DFT results

Within revTPSS, Na2Bi2SO3 (No. 44) (remark: doubtful: it includes the strain energy of another functional's geometry) is found to have a ΔE_f of -1.14 eV/atom.